Calculated properties

When an extra Br atom in amorphous Ta36Si14N50 (in one cell, at the highest saddle of the easiest endless path, with nearby atoms Si 2.30, Ta 2.48, N 2.53, Ta 2.60, N 2.63, Ta 2.70, Ta 3.01 Å away) is calculated with r2SCAN (remark: a learned potential made the glass; no mode is imaginary here, as the unstable one also moves the host), the vibration frequency of the softest of the three bromine modes in a static host is 112 cm-1, the median of the three bromine vibration frequencies in the frozen-host approximation is 190 cm-1 and the highest of the three normal-mode frequencies of bromine in a rigid host is 283 cm-1.